{"compound": "C6N6O3", "space_group": "P21", "system": "at 2 GPa", "method": "HISS", "calculated band gap [eV]": 3.99}
{"compound": "LN-type zinc tin trioxide", "system": "uniaxial strain ∥ [1-100]: +3.6%, transverse dimensions constant", "method": "SCAN+rVV10", "calculated band gap [eV]": 1.62, "experiment": "unstrained ZnSnO3 (R3c): band gap 3.4 eV"}
{"compound": "tetragonal La2Bi2O4I3Br", "space_group": "I4mm", "method": "DSH", "calculated band gap [eV]": 3.18}
{"compound": "SnZnSe2", "space_group": "P3m1", "method": "DFT-HSE06", "calculated band gap [eV]": 1.01}